compound, case, functional, remark, result
Gd-doped anatase TiO2 with 2 Gd substituting for Ti and 1 oxygen vacancy per 12 formula units, "lowest arrangement found, stress-free, space group P1, the ideal anatase cell's axes a ≤ b", DFT (PBEsol), "not checked against measurements; the anatase cell is partly reconstructed; an anion lies between two sites, so this means little; includes local shifts around the defects", average polar shift of Ti in the a direction 0.042 Å; b component of the average Ti polar displacement 0.058 Å; polar displacement parallel to c averaged over titanium sites 0.105 Å
anatase TiO2 supercell of 8 formula units with 1 La substituting for Ti and 1 Cl for O, "lowest arrangement found, stress-free, space group Cm, the ideal anatase cell's axes a ≤ b", DFT (PBEsol), not checked against measurements; the anatase cell is partly reconstructed; its symmetry isn't settled; includes local shifts around the defects, average polar shift of Ti in the a direction 0.000 Å; b component of the average Ti polar displacement 0.129 Å; polar displacement parallel to c averaged over titanium sites 0.076 Å; polarization estimated from nominal ionic charges 24.0 μC cm⁻²
perovskite SrTiO3:Ba (4 Ba_Sr per 8 f.u.), "one quasi-random cell, (001) film at 0% biaxial strain, space group Cc, pseudocubic axes a ≤ b", DFT (LDA), not checked against measurements; for one orientation of the dopants; omits the quantum motion that keeps real SrTiO3 non-polar; includes local shifts around the defects, average polar shift of Ti in the a direction 0.048 Å; b component of the average Ti polar displacement 0.048 Å; polar displacement parallel to c averaged over titanium sites 0.052 Å
perovskite BaTiO3:Ca (1 Ca_Ba per 8 f.u.), "stress-free, space group Cm, pseudocubic axes a ≤ b ≤ c", DFT (PBEsol), not checked against measurements; functionals give different space groups; includes local shifts around the defects, average polar shift of Ti in the a direction 0.073 Å; b component of the average Ti polar displacement 0.073 Å; polar displacement parallel to c averaged over titanium sites 0.143 Å
SrTiO3 crystallized in a perovskite lattice, "(110) film clamped to the lattice of LaNiO3, space group Imm2, pseudocubic axes a ≤ b", DFT (PBEsol), not checked against measurements; functionals disagree on whether it's polar; omits the quantum motion that keeps real SrTiO3 non-polar, average polar shift of Ti in the a direction 0.037 Å; b component of the average Ti polar displacement 0.037 Å; polar displacement parallel to c averaged over titanium sites 0.000 Å
perovskite BaTiO3:Sn (5 Sn_Ti per 8 f.u.), "one quasi-random cell, stress-free, space group Amm2, pseudocubic axes a ≤ b ≤ c", DFT (LDA), not checked against measurements; includes local shifts around the defects, average polar shift of Ti in the a direction 0.000 Å; b component of the average Ti polar displacement 0.083 Å; polar displacement parallel to c averaged over titanium sites 0.083 Å; polarization estimated from nominal ionic charges 7.2 μC cm⁻²
Ruddlesden-Popper Sr2TiO4 with 2 La for Sr and 2 Na for Sr in 4 formula units, "lowest arrangement found, stress-free, space group Cmm2, the ideal Ruddlesden-Popper cell's axes a ≤ b", r²SCAN+rVV10, not checked against measurements; includes local shifts around the defects, average polar shift of Ti in the a direction 0.000 Å; b component of the average Ti polar displacement 0.000 Å; polar displacement parallel to c averaged over titanium sites 0.092 Å
anatase TiO2 with 1 La for Ti and 1 F for O in 16 formula units, "lowest arrangement found, stress-free, space group Pm, the ideal anatase cell's axes a ≤ b", r²SCAN+rVV10, not checked against measurements; includes local shifts around the defects, average polar shift of Ti in the a direction 0.012 Å; b component of the average Ti polar displacement 0.000 Å; polar displacement parallel to c averaged over titanium sites 0.000 Å
oxygen-deficient Al-doped rutile TiO2 (2 Ti-site Al and 1 O vacancy in 8 f.u.), "lowest arrangement found, (001) film at 0% biaxial strain, space group Cm, the ideal rutile cell's axes a ≤ b", r²SCAN+rVV10, not checked against measurements; undoped rutile TiO2 comes out much too soft; includes local shifts around the defects, average polar shift of Ti in the a direction 0.038 Å; b component of the average Ti polar displacement 0.038 Å; polar displacement parallel to c averaged over titanium sites 0.042 Å; polarization estimated from nominal ionic charges 12.4 μC cm⁻²
S-doped anatase TiO2 (1 S replacing O per 8 f.u.), "stress-free, space group P1, the ideal anatase cell's axes a ≤ b", r²SCAN+rVV10, not checked against measurements; functionals give different space groups; includes local shifts around the defects, average polar shift of Ti in the a direction 0.074 Å; b component of the average Ti polar displacement 0.018 Å; polar displacement parallel to c averaged over titanium sites 0.001 Å
anatase TiO2 supercell of 16 formula units with 1 Al substituting for Ti and 1 F for O, "lowest arrangement found, stress-free, space group Pm, the ideal anatase cell's axes a ≤ b", r²SCAN+rVV10, not checked against measurements; includes local shifts around the defects, average polar shift of Ti in the a direction 0.010 Å; b component of the average Ti polar displacement 0.000 Å; polar displacement parallel to c averaged over titanium sites 0.024 Å; polarization estimated from nominal ionic charges 3.9 μC cm⁻²
rutile TiO2 with 1 Al for Ti and 1 Ta for Ti in 8 formula units, "lowest arrangement found, (001) film at 0% biaxial strain, space group Cm, the ideal rutile cell's axes a ≤ b", DFT (LDA), not checked against measurements; undoped rutile TiO2 comes out much too soft; includes local shifts around the defects, average polar shift of Ti in the a direction 0.017 Å; b component of the average Ti polar displacement 0.017 Å; polar displacement parallel to c averaged over titanium sites 0.033 Å
perovskite SrTiO3:Ba (1 Ba_Sr per 4 f.u.), "(001) film clamped to the lattice of SrRuO3, space group Pm, pseudocubic axes a ≤ b", DFT (LDA), not checked against measurements; for one orientation of the dopants; its symmetry isn't settled; omits the quantum motion that keeps real SrTiO3 non-polar; includes local shifts around the defects, average polar shift of Ti in the a direction 0.008 Å; b component of the average Ti polar displacement 0.008 Å; polar displacement parallel to c averaged over titanium sites 0.063 Å
anatase TiO2 supercell of 8 formula units containing 1 substitutional Zn (Ti site) and 1 interstitial Zn, "lowest arrangement found, stress-free, space group P1, the ideal anatase cell's axes a ≤ b", DFT (PBEsol), not checked against measurements; includes local shifts around the defects, average polar shift of Ti in the a direction 0.023 Å; b component of the average Ti polar displacement 0.024 Å; polar displacement parallel to c averaged over titanium sites 0.016 Å
Zr-doped anatase TiO2 (1 Zr replacing Ti per 8 f.u.), "(001) film at +2% biaxial strain, space group P2, the ideal anatase cell's axes a ≤ b", DFT (PBEsol), not checked against measurements; includes local shifts around the defects, average polar shift of Ti in the a direction 0.009 Å; b component of the average Ti polar displacement 0.009 Å; polar displacement parallel to c averaged over titanium sites 0.000 Å
perovskite BaTiO3 with 1 Mg for Ba in 8 formula units, "stress-free, space group P4mm, pseudocubic axes a ≤ b ≤ c", DFT (LDA), not checked against measurements; includes local shifts around the defects, average polar shift of Ti in the a direction 0.000 Å; b component of the average Ti polar displacement 0.000 Å; polar displacement parallel to c averaged over titanium sites 0.185 Å